Task: estimate the PBEsol result for the (10-10) SrIn5 surface [P6/mmm, no. 191] (9.0 Å thick layer).
Answer: density of states within about 0.2 eV of the Fermi energy 0.514 states/eV per atom

Task: estimate the PBEsol result for the (1 1 0) TiAu2Al surface [Fm-3m, no. 225] (6.8 Å thick layer).
Answer: density of states within about 0.2 eV of the Fermi energy 0.939 states/eV per atom

Task: estimate the LDA result for the (11-20) hexagonal close-packed nickel surface (3.7 Å thick layer).
Answer: density of states within about 0.2 eV of the Fermi energy 1.834 states/eV per atom, electron spin polarization in an energy window around EF -80.16 % and largest atomic spin magnetic moment 0.744 μB

Task: estimate the r²SCAN result for the (1 0 0) Hf3RhCo2 surface [Cmmm, no. 65] (9.0 Å thick layer).
Answer: density of states within about 0.2 eV of the Fermi energy 0.581 states/eV per atom

Q: What does HSE06 give for the (1 0 0) HfZr4C4 surface [I4/m, no. 87] (11.1 Å thick layer)?
A: The density of states within about 0.2 eV of the Fermi energy is 0.210 states/eV per atom.

Q: What does r²SCAN give for a film, in (11-20) orientation, of TaMo2C (about 8 Å thick, orientation given in the ordered crystal's axes, with chromium in place of the outermost molybdenum) (remark: doubtful: this method may have relaxed the cell to another structure than the given one)?
A: The density of states within about 0.2 eV of the Fermi energy is 0.617 states/eV per atom, the electron spin polarization in an energy window around EF is 22.44 % and the largest atomic spin magnetic moment is 2.697 μB.

Q: What does PBEsol give for WCo2Ni [I-4m2, no. 119]?
A: The density of states within about 0.2 eV of the Fermi energy is 1.109 states/eV per atom, the Fermi-surface average of vF is 1.882 10⁵ m/s, the electron spin polarization in an energy window around EF is -43.57 %, the G_VRH is 133.9 GPa, the polycrystalline Young's modulus (Hill) is 347.7 GPa and the elastic stiffness constant C11 is 400.4 GPa.

Task: estimate the PBEsol result for the (1 1 0) Rh3Ni7 surface [C2/m, no. 12] (13.8 Å thick layer).
Answer: density of states within about 0.2 eV of the Fermi energy 1.647 states/eV per atom, electron spin polarization in an energy window around EF -37.68 % and largest atomic spin magnetic moment 0.786 μB